Calculated properties

α-cristobalite SiO2(101) with 4.9 Si-CH3 per nm², band of the umbrella of CH3 bonded to Si (8 modes per cell), 1.6 nm² surface cell
functional: PBEsol
remark: not checked against measurements; rough, from few k-points
infrared band strength per cell, summed over the two in-plane axes: 48 km/mol